Calculated properties

compound	space group	theory	E_form [eV atom⁻¹]
trigonal SrTa2O6 (strontium metatantalate)	P-31m, no. 162	DFT-HSE06	-3.1
trigonal AsTe3	P-3, no. 147	r²SCAN+rVV10	0.1